Within LC-ωPBE-D3(BJ)/SMD//B3LYP-D4 with no outer waters, ligand substitution in water (C3H2O4²⁻ + [Sc(H2O)7]³⁺ ⇌ [Sc(C3H2O4)(H2O)4]⁺ + 3 H2O) (ligand, in any protonation state: malonate) (remark: the same calculation in ωB97M-V/SMD missed its lab check; the method's mean absolute error on like measurements is 8.8 log units) is found to have a log K for binding at 25 °C of 24.0. the reaction [Co(H2O)6]²⁺ + C4H4O6²⁻ ⇌ [Co(C4H4O6)(H2O)3] + 3 H2O in aqueous solution (ligand, in any protonation state: L-tartrate) was studied in r2SCAN-D4/SMD//B3LYP-D4 with no outer waters (remark: the same calculation in ωB97M-V/SMD missed its lab check; the method's mean absolute error on like measurements is 8.8 log units), where its log K for binding at 25 °C equals 10.3.